DFT results

formula & space group & case & theory & remark & result \\
\hline
orthorhombic IrNiRh$_{4}$Zr$_{2}$ & No. 65 & - & vdW-DF-C09 & - & electronic density of states near the Fermi level (within about 0.2 eV) 0.871 states/eV per atom \\
AlB2-type TiB$_{2}$ & - & +2.25% shear strain between [1-100] and [11-20] & r2SCAN meta-GGA & - & electronic density of states near the Fermi level (within about 0.2 eV) 0.129 states/eV per atom; strain energy E$_{s}$ 4.125 meV/atom; tangential stress 6.897 GPa \\
rhombohedral CoFeTi$_{2}$Sb$_{2}$ & No. 160 & - & r2SCAN meta-GGA & doubtful & electronic density of states near the Fermi level (within about 0.2 eV) 0.480 states/eV per atom; spin polarization near the Fermi level -87.73 %; maximum spin magnetic moment on a single atom 1.853 Bohr magnetons \\
La2TiZnAs2O2 & P-4m2 & +0.75% uniaxial strain along [100] & DFT-LDA & - & electronic density of states near the Fermi level (within about 0.2 eV) 0.543 states/eV per atom \\
Ba4RhP & C2/m & +1.6% biaxial strain in the (001) plane, other dimensions held & GGA-PBEsol & - & electronic density of states near the Fermi level (within about 0.2 eV) 0.744 states/eV per atom; strain energy E$_{s}$ 1.510 meV/atom; average in-plane stress (tensile positive) 0.382 GPa \\
monoclinic Ag$_{4}$Pd$_{2}$Ti & No. 12 & -1% uniaxial strain along [010] & OFR2 & - & electronic density of states near the Fermi level (within about 0.2 eV) 0.461 states/eV per atom \\
Au2SiSTe2 & Fmm2 & on the lattice of In2SiSTe2 & GGA-PBEsol & doubtful & electronic density of states near the Fermi level (within about 0.2 eV) 0.462 states/eV per atom \\
tetragonal TiTa & No. 129 & +3% biaxial strain in the (100) plane & GGA-PBEsol & - & electronic density of states near the Fermi level (within about 0.2 eV) 1.879 states/eV per atom; average band velocity magnitude at E$_{F}$ 3.147 10⁵ m/s; strain energy E$_{s}$ 15.67 meV/atom; average in-plane stress (tensile positive) 4.494 GPa \\
AgTeS2 & Pmn21 & at 2 GPa & r2SCAN meta-GGA & - & electronic density of states near the Fermi level (within about 0.2 eV) 0.203 states/eV per atom \\
monoclinic ordered ZrS$_{0.5}$Te$_{1.5}$ & No. 6 & - & rev-vdW-DF2 & - & electronic density of states near the Fermi level (within about 0.2 eV) 0.251 states/eV per atom \\
Pt4NiHg & P4/mmm & - & GGA-PBEsol & - & electronic density of states near the Fermi level (within about 0.2 eV) 0.974 states/eV per atom; arithmetic mean of the Voigt and Reuss shear moduli 59.94 GPa; Hill-averaged Young's modulus 165.6 GPa; second-order elastic constant C$_{11}$ 343.8 GPa; second-order elastic constant C$_{12}$ 162.5 GPa; second-order elastic constant C$_{13}$ 201.5 GPa \\
rhombohedral Ti$_{5}$Si & No. 155 & - & GGA-PBEsol & - & electronic density of states near the Fermi level (within about 0.2 eV) 0.937 states/eV per atom \\
rhombohedral Ru$_{3}$VNbSi$_{2}$ & No. 160 & +2% biaxial strain in the (0001) plane & GGA-PBEsol & - & electronic density of states near the Fermi level (within about 0.2 eV) 0.116 states/eV per atom; strain energy E$_{s}$ 14.33 meV/atom; average in-plane stress (tensile positive) 7.892 GPa \\
tetragonal Al$_{4}$Fe$_{5}$Mn & No. 123 & - & HSE06 hybrid DFT & - & electronic density of states near the Fermi level (within about 0.2 eV) 0.250 states/eV per atom; spin polarization near the Fermi level -6.43 %; maximum spin magnetic moment on a single atom 3.381 Bohr magnetons \\
Mg4RuAg3 & P4/mmm & - & LDA (VWN) & - & electronic density of states near the Fermi level (within about 0.2 eV) 0.569 states/eV per atom \\
trigonal Sn$_{3}$Se$_{4}$Te$_{2}$ & No. 156 & at 3 GPa & MS1 & - & electronic density of states near the Fermi level (within about 0.2 eV) 0.414 states/eV per atom \\
tetragonal Al$_{2}$PdIr$_{2}$MnTi$_{2}$ & No. 115 & +2.4% biaxial strain in the (001) plane, other dimensions held & r2SCAN meta-GGA & - & electronic density of states near the Fermi level (within about 0.2 eV) 0.329 states/eV per atom; average in-plane stress (tensile positive) 10.15 GPa \\
trigonal MoLi$_{2}$F$_{6}$ & No. 149 & -1% biaxial strain in the (0001) plane & WC & - & electronic density of states near the Fermi level (within about 0.2 eV) 0.860 states/eV per atom; spin polarization near the Fermi level 100 %; maximum spin magnetic moment on a single atom 1.555 Bohr magnetons; strain energy E$_{s}$ 0.650 meV/atom; average in-plane stress (tensile positive) -0.867 GPa \\
Pt4S & P-421c & - & HSE06 hybrid DFT & - & electronic density of states near the Fermi level (within about 0.2 eV) 0.230 states/eV per atom \\
monoclinic Ti$_{2}$FeSi$_{2}$ & No. 12 & -1% biaxial strain in the (001) plane & r2SCAN meta-GGA & - & electronic density of states near the Fermi level (within about 0.2 eV) 0.489 states/eV per atom; strain energy E$_{s}$ 3.507 meV/atom; average in-plane stress (tensile positive) -3.841 GPa \\
orthorhombic MoVTa & No. 74 & +2.4% shear strain between [010] and [001] & HSE06 hybrid DFT & - & electronic density of states near the Fermi level (within about 0.2 eV) 0.361 states/eV per atom; strain energy E$_{s}$ 2.535 meV/atom; tangential stress 2.152 GPa \\
monoclinic FeTa$_{4}$Hf & No. 12 & - & r2SCAN+rVV10 & - & electronic density of states near the Fermi level (within about 0.2 eV) 1.011 states/eV per atom; spin polarization near the Fermi level 0.70 %; maximum spin magnetic moment on a single atom 1.778 Bohr magnetons \\
cubic perovskite BiBaO$_{3}$ & - & - & GGA-PBEsol & - & electronic density of states near the Fermi level (within about 0.2 eV) 0.161 states/eV per atom; arithmetic mean of the Voigt and Reuss shear moduli 61.80 GPa; Hill-averaged Young's modulus 158.2 GPa; second-order elastic constant C$_{11}$ 234.4 GPa; second-order elastic constant C$_{12}$ 62.35 GPa; second-order elastic constant C$_{44}$ 49.41 GPa \\
hexagonal FeY$_{6}$Sb$_{2}$ & No. 189 & - & GGA-PBEsol & - & electronic density of states near the Fermi level (within about 0.2 eV) 1.028 states/eV per atom; spin polarization near the Fermi level 7.93 %; maximum spin magnetic moment on a single atom 1.180 Bohr magnetons; MCA energy (positive for easy-axis anisotropy) -0.011 meV/atom; uniaxial magnetocrystalline anisotropy constant K$_{u}$ (positive for easy axis) -0.066 MJ/m³; orbital contribution to the magnetic moment of the most magnetic element 0.049 Bohr magnetons \\